r²SCAN run on Pb-doped SiGe (F-43m, 7.3×10²⁰ cm⁻³, 3.12% of Si sites substituted), ordered alloy, periodic array of neutral dopants, at the undoped r2SCAN lattice, no spin-orbit coupling (remark: not checked against measurements) finished: energy shift of the top of the valence band on doping, with the cores of the host atoms lined up = 0.058 eV, retained spectral weight at the valence band maximum (VBM) = 96 %, Pb contribution to the valence band maximum = 3.8 %, dopant-induced CB edge shift (host-core reference) = -0.006 eV, band-unfolding weight of the CBM state = 93 %, CBM weight on Pb = 1.9 %
r2SCAN+rVV10 run on Si0.5Ge0.5(100)-(2×1):H (1 H per dimer atom), reaction Si-H* + SiH2Cl2 → Si-Cl* + SiH3Cl, 1.22 nm² cell (remark: this method missed its lab check on barriers; one random arrangement of the alloy) finished: E_a from the adsorbed state = 1.46 eV, transition-state level, with the zero of energy at the separated reactants = 1.16 eV